AgCoCl₃, 2D sheet by vdW-DF2 → ionization potential 6.63 eV
SnGeSe2 in P21/m, sheet, 2 layers by optB86b-vdW → ionization potential 4.76 eV